First-principles data

Al₄NPAs₂ (P4̄2m), (001) in-plane biaxial strain of +1% | PET-MAD-S 1.6 (machine-learned potential) | mean atomic volume: 18.6 Å^3/atom
InGa₃As₂P₂ (Amm2) | r2SCAN meta-GGA | crystallographic density Dx: 4.871 g cm⁻³ | mean nearest-neighbour distance: 2.426 Å | a-axis length: 3.998 Å | lattice constant b: 8.036 Å | unit-cell parameter c: 11.37 Å | average nearest-neighbor distance around P (CN = 4): 2.429 Å
Hf₂TiMnAl₃ (P6mm) | DFT (PBEsol) | mean atomic volume: 16.3 Å^3/atom
LaAuS₂O (P2₁) | DFT (PBEsol) | Voigt–Reuss–Hill shear modulus: 13.70 GPa | Young's modulus E in the Hill approximation: 38.03 GPa | ω_max(Γ) of the simulation cell: 503.3 cm⁻¹ | isotropic Poisson ratio (VRH): 0.388 | polycrystalline P-wave velocity: 3.485 km s⁻¹ | polycrystalline transverse sound velocity: 1.492 km s⁻¹